First-principles data

Formula	Space group	System	Method	Remark	Result
SrY2O4	Pnma	(001) surface	G0W0@r²SCAN, with the vacuum from r²SCAN	-	electron affinity χ of the lowest-energy surface from G_0W_0 0.82 eV; ionisation potential of the most stable crystal face from one-shot GW 6.88 eV
AlScN₂ (110) surface	Pmc2₁, No. 26	-	G0W0@r²SCAN, with the vacuum from r²SCAN	-	electron affinity χ of the lowest-energy surface from G_0W_0 0.98 eV; ionisation potential of the most stable crystal face from one-shot GW 5.48 eV
Ruddlesden-Popper Ba2ZrO4	I4/mmm	(001) surface	band alignment in G0W0 (on r²SCAN's bands)	-	electron affinity χ of the lowest-energy surface from G_0W_0 -0.06 eV
Al₃ScN₄ (101̄) surface	Cm, No. 8	-	G0W0@r²SCAN, with the vacuum from r²SCAN	from the mean of two faces 1.8 eV apart	electron affinity χ of the lowest-energy surface from G_0W_0 1.09 eV; ionisation potential of the most stable crystal face from one-shot GW 6.52 eV
YAB (yttrium aluminum borate)	-	(101̄1)-oriented surface	G0W0@r²SCAN, with the vacuum from r²SCAN	from the mean of two faces 0.3 eV apart	electron affinity χ of the lowest-energy surface from G_0W_0 0.90 eV; ionisation potential of the most stable crystal face from one-shot GW 9.80 eV
Bi₃SbO₇ (110) surface	P1̄, No. 2	-	G0W0@r²SCAN, with the vacuum from r²SCAN	-	electron affinity χ of the lowest-energy surface from G_0W_0 1.86 eV; ionisation potential of the most stable crystal face from one-shot GW 5.71 eV
clinopyroxene calcium magnesium disilicate (110) surface	-	-	G0W0@r²SCAN, with the vacuum from r²SCAN	-	electron affinity χ of the lowest-energy surface from G_0W_0 1.13 eV; ionisation potential of the most stable crystal face from one-shot GW 9.67 eV
MgZrN2	I41/amd	(001) surface	G0W0@r²SCAN, with the vacuum from r²SCAN	-	electron affinity χ of the lowest-energy surface from G_0W_0 3.38 eV; ionisation potential of the most stable crystal face from one-shot GW 5.04 eV
CaTeO₃ (calcium tellurite)	P2₁, No. 4	(100)-oriented surface	G0W0@r²SCAN, with the vacuum from r²SCAN	-	electron affinity χ of the lowest-energy surface from G_0W_0 1.93 eV; ionisation potential of the most stable crystal face from one-shot GW 7.48 eV
MgCaGeO₄ (100) surface	Pnma, No. 62	-	G0W0@r²SCAN, with the vacuum from r²SCAN	-	electron affinity χ of the lowest-energy surface from G_0W_0 -0.86 eV; ionisation potential of the most stable crystal face from one-shot GW 5.92 eV
CaSc₂O₄ (calcium scandium oxide)	Pnma, No. 62	(001)-oriented surface	G0W0@r²SCAN, with the vacuum from r²SCAN	-	electron affinity χ of the lowest-energy surface from G_0W_0 1.21 eV; ionisation potential of the most stable crystal face from one-shot GW 7.29 eV